First-principles data

* ZnSnS2 [Pmm2]: PBEsol ρ 5.005 g/cm^3, average nearest-neighbor distance 2.544 Å, lattice constant a 3.874 Å, cell parameter along the b axis 5.381 Å, lattice constant c 3.951 Å, average distance from the Zn site to its 6 nearest neighbors 2.776 Å